Relaxed structures from a DFT study of interstitial Na at the threading mixed (a+c) dislocation in AlN (P63mc)

They can include metastable forms and reference structures, such as a clean host or a free molecule. Learned potentials proposed many of the starting structures, and made any amorphous part.

The defect in the dipole's cell (Al336N336Na, net moment 1 μB), relaxed in r2SCAN:
673
Lattice="18.421 -18.8895 1.8583 18.7425 18.8895 -2.6399 0 0 9.9566" pbc="T T T"
N 13.6 11.776 -1.669
N 21.326 8.981 -1.513
N 22.918 11.653 -1.524
Al 27.484 7.235 -1.413
N 16.753 11.737 -1.408
N 19.867 11.693 -1.384
Al 25.943 9.854 -1.264
Al 13.525 9.929 -1.154
N 18.595 14.417 -1.154
N 21.625 14.375 -1.235
Al 26.062 4.581 -1.061
Al 24.434 7.208 -1.083
N 15.565 14.498 -1.146
Al 15.117 7.203 -0.997
Al 22.886 9.871 -0.986
Al 24.481 12.522 -0.999
Al 23.023 4.526 -0.859
Al 18.262 7.215 -0.877
Al 21.368 7.203 -0.908
Al 16.675 9.919 -0.908
Al 19.803 9.894 -0.865
N 20.445 17.106 -0.912
N 17.376 17.17 -0.853
Al 27.889 2.036 -0.797
Al 16.826 4.519 -0.804
Al 19.947 4.523 -0.78
Al 21.437 12.571 -0.785
Al 15.21 12.682 -0.83
Al 24.811 1.872 -0.714
Al 18.346 12.603 -0.73
Al 34.543 1.022 -0.563
Al 31.419 1.213 -0.62
Al 18.657 1.826 -0.599
Al 21.737 1.828 -0.634
Al 29.546 -0.475 -0.531
Al 17.112 15.341 -0.458
Al 20.157 15.29 -0.506
N 31.87 4.673 -0.299
Al 18.961 18.02 -0.197
Al 9.447 0.461 -0.068
Al 33.409 3.7 -0.068
Al 27.958 -3.203 -0.028
N 7.095 4.413 -0.014
Al 6.57 0.785 0.071
Al 3.522 0.874 0.096
Al 13.168 -3.681 0.23
N 28.97 4.646 0.317
N 8.822 7.082 0.282
Al 5.435 3.539 0.399
N 10.38 9.857 0.402
N 10.374 4.269 0.473
N 27.434 7.25 0.466
N 8.735 -4.67 0.644
Al 8.623 3.435 0.603
N 11.962 7.106 0.647
N 25.902 9.881 0.621
Al 11.765 -6.377 0.709
Al 30.542 3.895 0.727
Al 7.184 6.2 0.691
N 7.185 -7.28 0.802
Al 30.526 -6.137 0.784
N 26.047 4.558 0.82
N 24.414 7.21 0.804
N 13.567 9.859 0.763
Al 29.011 6.403 0.883
N 15.14 7.169 0.917
N 22.86 9.888 0.906
N 24.428 12.563 0.888
Al 10.256 -9.026 0.977
Al 10.283 -3.871 1.009
N 13.671 4.411 0.958
N 23.032 4.512 1.033
Al 10.358 6.121 1.033
N 18.273 7.207 1.027
N 21.366 7.202 0.987
Al 27.473 9.005 1.042
N 16.683 9.917 1.004
N 19.794 9.903 1.034
N 30.949 -4.354 1.068
N 32.731 -1.553 1.083
N 27.937 1.951 1.09
N 16.849 4.492 1.103
N 19.964 4.508 1.12
N 21.4 12.6 1.112
N 15.203 12.664 1.081
Al 8.754 -6.417 1.212
N 5.857 -4.579 1.19
N 24.839 1.839 1.184
Al 11.939 8.959 1.181
N 18.325 12.622 1.175
N 29.548 -0.543 1.335
N 34.535 1.051 1.338
N 31.439 1.347 1.271
N 12.494 1.618 1.322
N 15.591 1.768 1.301
N 18.679 1.805 1.302
N 21.761 1.809 1.265
Al 25.98 6.345 1.302
Al 32.499 -3.416 1.374
N 26.582 -0.787 1.403
Al 27.618 3.743 1.374
Al 13.556 6.256 1.415
Al 24.415 8.983 1.378
Al 13.635 11.647 1.402
N 20.09 15.331 1.39
N 17.033 15.372 1.443
N 7.813 -1.968 1.51
N 17.405 -0.912 1.545
N 20.474 -0.899 1.491
N 23.538 -0.887 1.451
Al 12.15 3.446 1.534
Al 22.926 6.308 1.54
Al 15.107 8.984 1.482
N 4.763 -1.832 1.637
N 11.314 -1.33 1.629
N 14.333 -0.989 1.624
Al 24.6 3.644 1.618
Al 16.721 6.307 1.602
Al 19.84 6.313 1.636
Al 18.238 9.009 1.607
Al 21.343 8.988 1.57
Al 22.932 11.65 1.566
N 22.326 -14.388 1.721
N 19.213 -14.336 1.747
Al 7.411 -3.749 1.747
N 19.187 -3.609 1.719
N 22.245 -3.611 1.669
N 25.291 -3.589 1.665
N 28.232 -3.355 1.708
Al 34.333 -0.778 1.74
Al 15.311 3.587 1.709
Al 21.535 3.617 1.733
Al 16.736 11.72 1.664
Al 19.86 11.683 1.696
N 18.907 18.063 1.7
N 20.898 -6.32 1.837
N 24.009 -6.329 1.848
N 16.143 -3.63 1.845
Al 31.322 -0.555 1.819
N 9.417 0.492 1.794
Al 26.443 1.03 1.83
Al 18.44 3.616 1.764
N 33.38 3.775 1.802
N 16.149 -14.277 1.907
N 20.921 -11.691 1.868
N 24.067 -11.743 1.917
N 19.409 -8.999 1.942
N 22.522 -9.03 1.905
N 17.816 -6.31 1.94
Al 20.253 0.913 1.944
Al 23.34 0.929 1.892
Al 29.595 1.386 1.914
Al 18.538 14.393 1.919
Al 21.598 14.356 1.852
Al 15.41 14.473 1.9
Al 18.875 -17.967 2.001
N 17.825 -11.651 1.975
N 25.665 -9.044 2.015
N 27.165 -6.288 1.995
Al 4.443 -3.641 2.018
N 6.577 0.824 1.961
Al 14.115 0.84 2.001
N 3.537 0.902 1.994
Al 17.175 0.904 1.973
N 16.329 -8.985 2.123
N 13.141 -3.757 2.095
Al 22.04 -1.794 2.127
Al 25.12 -1.754 2.096
Al 28.202 -1.574 2.1
Al 33.049 1.988 2.074
Al 20.739 -15.294 2.236
N 14.762 -11.614 2.249
N 14.764 -6.344 2.174
Al 18.974 -1.798 2.177
Al 11.175 0.528 2.176
Al 17.343 17.132 2.221
Al 20.412 17.08 2.163
Al 17.672 -15.248 2.328
Al 20.741 -4.511 2.333
Al 23.806 -4.508 2.322
Al 15.92 -1.821 2.267
Al 9.491 -1.477 2.339
Al 6.369 -1.011 2.3
N 5.457 3.574 2.306
Al 22.464 -12.62 2.423
N 13.261 -8.979 2.445
Al 17.7 -4.509 2.429
Al 26.909 -4.437 2.378
Al 12.888 -1.969 2.391
Al 3.284 -0.918 2.379
Al 19.366 -12.583 2.458
Al 20.961 -9.91 2.496
Al 24.079 -9.94 2.529
Al 19.373 -7.208 2.5
Al 22.46 -7.225 2.45
Al 25.592 -7.214 2.528
N 8.642 3.446 2.496
N 30.405 3.702 2.493
Al 17.884 -9.886 2.612
N 11.713 -6.346 2.587
Al 14.7 -4.555 2.643
N 7.207 6.216 2.6
Al 16.31 -12.542 2.651
N 11.722 -11.603 2.666
Al 27.221 -9.976 2.711
Al 16.326 -7.209 2.68
N 30.442 -6.439 2.679
Al 8.203 1.603 2.659
Al 5.128 1.747 2.678
Al 2.052 1.805 2.697
Al 28.732 -7.22 2.816
N 10.152 -3.658 2.779
Al 31.955 4.595 2.816
N 28.953 6.358 2.762
Al 14.831 -9.862 2.877
N 10.205 -9 2.858
Al 30.743 -4.496 2.947
N 27.425 8.976 2.925
Al 13.292 -12.487 3.041
Al 13.289 -7.216 3.007
N 10.41 6.123 2.957
N 8.696 -6.362 3.09
Al 11.704 -4.56 3.106
Al 7.097 4.373 3.051
N 11.959 8.959 3.106
N 27.52 3.661 3.241
N 25.928 6.308 3.187
Al 11.785 -9.86 3.265
N 32.368 -3.414 3.281
N 13.582 6.246 3.326
Al 8.786 7.069 3.35
N 24.379 8.964 3.266
N 13.591 11.736 3.292
N 12.135 3.454 3.427
Al 29.081 4.616 3.436
N 22.888 6.283 3.433
N 15.109 9.008 3.396
Al 10.266 -7.254 3.454
N 24.541 3.598 3.509
N 16.714 6.3 3.507
N 19.816 6.297 3.535
N 18.233 9.014 3.51
N 21.325 8.982 3.465
Al 10.319 9.842 3.505
N 22.915 11.654 3.455
N 7.305 -3.66 3.611
N 34.275 -0.76 3.624
N 15.291 3.567 3.616
N 21.491 3.585 3.631
Al 10.41 4.297 3.558
Al 27.484 7.233 3.566
N 19.861 11.696 3.595
N 16.736 11.753 3.575
N 31.313 -0.587 3.695
N 26.406 0.967 3.733
N 18.408 3.592 3.667
Al 11.943 7.125 3.706
Al 25.942 9.853 3.715
N 21.614 14.375 3.743
Al 8.853 -4.627 3.764
N 20.213 0.88 3.844
N 23.298 0.891 3.793
N 29.541 1.294 3.803
N 18.564 14.417 3.817
N 15.435 14.534 3.821
N 18.885 -17.939 3.902
Al 7.232 -7.261 3.901
N 4.367 -3.592 3.907
N 14.09 0.804 3.895
N 17.142 0.87 3.872
Al 26.062 4.576 3.918
Al 24.434 7.207 3.895
Al 13.511 9.922 3.856
N 22.007 -1.826 4.028
N 25.097 -1.788 4.001
N 28.191 -1.654 3.988
N 11.155 0.557 4.049
N 33.029 2.032 3.956
Al 13.647 4.459 4.02
Al 15.115 7.199 3.989
Al 22.885 9.871 3.993
Al 24.479 12.522 3.979
N 20.752 -15.267 4.138
N 18.935 -1.833 4.075
Al 32.68 -1.696 4.127
Al 23.025 4.524 4.12
Al 18.261 7.217 4.103
Al 21.368 7.203 4.071
Al 16.669 9.925 4.071
Al 19.801 9.895 4.114
N 20.439 17.106 4.063
N 17.368 17.173 4.124
N 17.671 -15.22 4.221
N 20.711 -4.536 4.23
N 23.793 -4.53 4.225
N 15.88 -1.862 4.162
N 9.434 -1.372 4.238
N 6.31 -0.954 4.201
Al 27.893 2.016 4.186
Al 16.826 4.518 4.176
Al 19.947 4.523 4.199
Al 21.434 12.571 4.195
Al 15.179 12.681 4.153
N 22.473 -12.599 4.325
Al 5.866 -4.599 4.29
N 17.656 -4.54 4.321
N 26.877 -4.48 4.276
N 12.869 -2.025 4.269
N 3.226 -0.869 4.277
Al 21.74 1.827 4.344
Al 24.818 1.861 4.264
Al 18.34 12.603 4.255
N 19.361 -12.564 4.353
N 20.951 -9.904 4.395
N 24.082 -9.938 4.435
N 19.342 -7.218 4.395
N 22.441 -7.233 4.352
N 25.573 -7.233 4.438
Al 29.575 -0.529 4.439
Al 34.513 0.984 4.398
Al 31.422 1.195 4.358
Al 12.496 1.687 4.393
Al 15.575 1.801 4.377
Al 18.658 1.826 4.38
N 16.29 -12.52 4.536
N 17.859 -9.881 4.503
N 14.636 -4.593 4.525
Al 23.526 -0.867 4.528
Al 26.585 -0.781 4.502
N 8.153 1.672 4.549
Al 17.093 15.346 4.516
Al 20.145 15.291 4.47
Al 17.4 -17.029 4.629
N 27.229 -9.997 4.632
N 16.279 -7.225 4.568
Al 7.757 -2.042 4.611
Al 17.39 -0.887 4.625
Al 20.456 -0.881 4.571
N 2.007 1.849 4.595
N 5.087 1.797 4.576
N 28.656 -7.281 4.704
N 29.939 -4.519 4.663
Al 22.233 -3.594 4.748
Al 28.365 -3.449 4.692
Al 4.729 -1.862 4.715
Al 11.287 -1.208 4.726
Al 14.321 -0.946 4.702
N 31.873 4.67 4.68
Al 19.247 -14.372 4.831
Al 22.346 -14.418 4.797
N 14.789 -9.872 4.763
Al 19.177 -3.593 4.8
Al 25.301 -3.559 4.753
Al 18.962 18.021 4.782
N 13.243 -12.512 4.919
Al 20.934 -11.704 4.948
N 13.229 -7.245 4.89
Al 20.887 -6.309 4.915
Al 23.982 -6.317 4.92
Al 16.144 -3.606 4.932
Al 9.446 0.461 4.911
Al 33.41 3.691 4.908
Al 16.208 -14.317 4.999
Al 24.06 -11.755 4.988
Al 19.419 -8.997 5.024
Al 22.515 -9.027 4.98
Al 17.82 -6.299 5.024
N 11.617 -4.64 4.972
N 7.098 4.419 4.967
Al 17.859 -11.666 5.062
N 11.736 -9.886 5.146
Al 25.64 -9.045 5.079
Al 27.095 -6.277 5.054
Al 6.569 0.786 5.05
Al 3.518 0.874 5.074
Al 16.355 -8.985 5.212
Al 30.264 -6.392 5.16
Al 13.168 -3.681 5.208
Al 14.815 -11.638 5.343
N 10.206 -7.287 5.332
Al 14.785 -6.325 5.27
N 28.971 4.646 5.296
N 8.828 7.103 5.269
Al 5.436 3.542 5.378
N 27.434 7.25 5.445
N 10.385 9.926 5.421
Al 13.304 -8.992 5.541
N 10.377 4.278 5.455
N 8.733 -4.671 5.623
Al 8.625 3.441 5.584
N 11.963 7.131 5.624
N 25.902 9.88 5.599
Al 11.764 -6.378 5.687
Al 30.544 3.893 5.704
Al 7.189 6.211 5.673
Al 11.782 -11.632 5.765
N 7.184 -7.28 5.781
N 26.047 4.557 5.798
N 24.413 7.21 5.782
N 13.516 9.984 5.765
N 13.671 4.422 5.936
Al 29.012 6.403 5.861
N 15.124 7.204 5.897
N 22.86 9.887 5.884
N 24.429 12.561 5.866
Al 10.255 -9.027 5.956
Al 10.282 -3.873 5.987
N 32.724 -1.516 6.032
N 23.032 4.512 6.011
Al 10.362 6.135 6.012
N 18.269 7.213 6.005
N 21.364 7.202 5.966
Al 27.473 9.004 6.021
N 16.676 9.934 5.975
N 19.792 9.904 6.012
N 27.936 1.949 6.072
N 16.845 4.502 6.082
N 19.962 4.51 6.098
N 21.4 12.598 6.091
N 15.186 12.713 6.06
Al 8.753 -6.418 6.191
N 5.853 -4.579 6.168
N 21.761 1.81 6.243
N 24.84 1.836 6.162
Al 11.934 8.993 6.167
N 18.322 12.625 6.157
N 29.563 -0.55 6.319
N 34.535 1.067 6.298
N 31.443 1.349 6.256
N 12.495 1.622 6.3
N 15.591 1.772 6.279
N 18.678 1.808 6.281
Al 27.618 3.743 6.349
Al 25.98 6.345 6.279
N 23.541 -0.886 6.428
N 26.59 -0.805 6.394
Al 13.553 6.27 6.395
Al 24.415 8.982 6.356
Al 13.503 11.863 6.35
N 20.114 15.333 6.364
N 17.105 15.385 6.405
N 17.351 -16.991 6.522
Al 30.021 -4.322 6.517
N 7.812 -1.968 6.489
N 17.406 -0.91 6.524
N 20.475 -0.898 6.469
Al 12.151 3.451 6.511
Al 22.925 6.308 6.518
Al 15.081 9.041 6.453
Al 21.342 8.988 6.548
Al 22.932 11.648 6.545
N 22.256 -3.608 6.647
N 28.388 -3.415 6.642
Al 32.584 -3.273 6.585
N 4.761 -1.832 6.614
N 11.315 -1.327 6.607
N 14.334 -0.988 6.602
Al 24.6 3.643 6.594
Al 16.711 6.322 6.578
Al 19.836 6.315 6.613
Al 18.23 9.016 6.585
Al 16.716 11.73 6.641
N 22.326 -14.387 6.7
N 19.209 -14.34 6.725
Al 7.409 -3.749 6.725
N 19.192 -3.608 6.697
N 25.334 -3.572 6.657
Al 34.342 -0.751 6.703
Al 15.31 3.592 6.688
Al 18.437 3.621 6.741
Al 21.534 3.618 6.711
Al 19.858 11.681 6.675
N 18.931 18.07 6.678
N 20.922 -11.692 6.847
N 20.901 -6.319 6.816
N 24.013 -6.325 6.827
N 16.145 -3.63 6.823
Al 31.33 -0.535 6.806
N 9.417 0.494 6.772
Al 26.445 1.024 6.799
N 33.381 3.779 6.781
Al 21.612 14.355 6.83
N 16.148 -14.28 6.884
N 24.07 -11.739 6.897
N 19.41 -8.998 6.921
N 22.525 -9.027 6.883
N 17.817 -6.31 6.918
N 6.577 0.826 6.939
Al 20.252 0.915 6.921
Al 23.339 0.93 6.868
Al 29.592 1.386 6.88
Al 18.574 14.394 6.903
Al 15.509 14.494 6.925
Al 18.865 -17.972 6.979
N 17.825 -11.652 6.953
N 25.67 -9.031 6.992
N 27.15 -6.251 6.965
Al 4.438 -3.641 6.995
Al 28.204 -1.592 7.006
Al 14.115 0.842 6.978
N 3.536 0.903 6.972
Al 17.175 0.905 6.951
N 16.329 -8.986 7.101
N 13.142 -3.756 7.073
Al 22.041 -1.792 7.104
Al 25.115 -1.746 7.075
Al 33.055 1.994 7.054
Al 20.426 17.08 7.142
Al 20.737 -15.295 7.215
N 14.762 -11.615 7.227
N 14.765 -6.344 7.153
N 30.313 -6.092 7.183
Al 15.921 -1.821 7.245
Al 18.975 -1.797 7.155
Al 11.175 0.53 7.154
Al 17.373 17.142 7.197
Al 17.666 -15.258 7.303
Al 20.748 -4.51 7.31
Al 23.822 -4.504 7.284
Al 26.932 -4.415 7.325
Al 9.491 -1.477 7.316
Al 6.369 -1.011 7.278
N 5.459 3.578 7.285
Al 19.366 -12.585 7.436
Al 22.466 -12.618 7.402
N 13.261 -8.979 7.424
Al 22.465 -7.221 7.429
Al 17.702 -4.508 7.407
Al 12.888 -1.967 7.369
Al 3.283 -0.918 7.356
Al 20.963 -9.909 7.474
Al 24.085 -9.933 7.506
Al 19.374 -7.207 7.478
Al 25.603 -7.2 7.511
N 8.644 3.45 7.476
N 30.407 3.706 7.47
Al 16.311 -12.545 7.628
N 11.723 -11.605 7.644
Al 17.885 -9.887 7.59
N 11.714 -6.346 7.565
Al 14.701 -4.555 7.621
Al 8.203 1.605 7.637
N 7.218 6.231 7.581
Al 27.228 -9.941 7.708
Al 16.326 -7.209 7.658
Al 5.128 1.749 7.655
Al 2.053 1.807 7.675
N 28.954 6.362 7.74
N 10.205 -9.001 7.836
Al 28.789 -7.073 7.755
N 10.154 -3.658 7.756
Al 31.956 4.599 7.793
Al 14.832 -9.863 7.855
N 10.416 6.133 7.933
N 27.426 8.977 7.903
Al 13.294 -12.489 8.019
Al 13.29 -7.216 7.985
Al 7.1 4.382 8.029
N 8.697 -6.362 8.069
Al 11.706 -4.559 8.083
N 11.979 8.969 8.079
Al 11.786 -9.861 8.243
N 27.52 3.672 8.215
N 25.928 6.311 8.165
N 24.379 8.965 8.244
N 13.583 6.251 8.305
Al 8.802 7.094 8.325
Al 10.267 -7.254 8.432
N 32.641 -3.216 8.38
N 12.135 3.458 8.403
Al 29.083 4.621 8.412
N 22.888 6.284 8.411
N 15.121 9.012 8.357
N 24.54 3.604 8.485
Al 10.409 4.302 8.534
N 16.716 6.301 8.482
N 19.817 6.296 8.513
N 18.237 9.01 8.488
Al 10.386 9.934 8.451
N 7.309 -3.661 8.588
N 34.348 -0.681 8.594
N 15.291 3.568 8.594
N 18.408 3.593 8.644
N 21.491 3.586 8.609
Al 8.856 -4.627 8.742
N 31.311 -0.592 8.696
N 26.4 0.989 8.7
Al 11.944 7.134 8.685
N 17.141 0.87 8.849
N 20.212 0.88 8.822
N 23.296 0.893 8.77
N 29.537 1.311 8.769
N 18.883 -17.938 8.88
Al 7.233 -7.262 8.879
N 4.376 -3.592 8.883
N 28.18 -1.637 8.927
N 14.089 0.805 8.873
N 33.036 2.037 8.939
N 22.004 -1.827 9.005
N 25.09 -1.783 8.983
N 11.156 0.558 9.027
Al 13.646 4.461 8.997
N 20.753 -15.265 9.116
Na 30.565 -3.322 9.079
N 15.879 -1.862 9.14
N 18.934 -1.833 9.053
N 17.672 -15.217 9.196
N 20.706 -4.538 9.206
N 23.771 -4.541 9.185
N 26.871 -4.458 9.228
N 12.87 -2.025 9.246
Al 32.8 -1.553 9.155
N 9.436 -1.372 9.216
N 6.314 -0.954 9.179
N 19.363 -12.563 9.331
N 22.477 -12.595 9.303
N 22.453 -7.234 9.332
Al 5.871 -4.6 9.268
N 17.654 -4.54 9.299
N 3.235 -0.868 9.254
N 20.955 -9.903 9.373
N 24.095 -9.927 9.413
N 19.346 -7.219 9.373
N 25.624 -7.211 9.425
Al 12.496 1.689 9.371
Al 15.574 1.801 9.355
N 16.292 -12.519 9.514
N 17.861 -9.881 9.481
N 16.28 -7.225 9.546
N 14.636 -4.593 9.503
Al 20.453 -0.881 9.549
Al 23.514 -0.862 9.513
Al 26.552 -0.729 9.474
N 8.154 1.67 9.527
Al 17.4 -17.025 9.603
N 27.264 -9.943 9.619
Al 7.76 -2.043 9.589
Al 17.389 -0.887 9.603
N 5.09 1.796 9.553
N 2.014 1.852 9.573
N 14.79 -9.871 9.741
N 28.879 -7.061 9.712
Al 22.22 -3.596 9.727
Al 25.233 -3.565 9.729
Al 4.735 -1.864 9.693
Al 11.287 -1.207 9.703
Al 14.32 -0.946 9.68
Al 19.248 -14.37 9.808
Al 22.347 -14.415 9.775
Al 19.174 -3.593 9.779
N 13.244 -12.509 9.896
Al 20.936 -11.703 9.926
N 13.23 -7.244 9.868
Al 20.892 -6.31 9.893
Al 23.998 -6.319 9.9
N 11.617 -4.64 9.949
Al 16.143 -3.606 9.911
Al 16.21 -14.315 9.977
Al 17.861 -11.665 10.04
Al 24.065 -11.749 9.966
Al 19.421 -8.997 10.002
Al 22.519 -9.027 9.958
Al 17.822 -6.299 10.002
Al 27.172 -6.253 10.048
N 11.737 -9.885 10.124
Al 25.655 -9.03 10.063
Al 16.356 -8.985 10.19
Al 14.785 -6.325 10.248
Al 14.816 -11.637 10.321
N 10.207 -7.286 10.311
Al 13.305 -8.991 10.519
Al 11.784 -11.63 10.743
N 17.369 -16.972 11.501
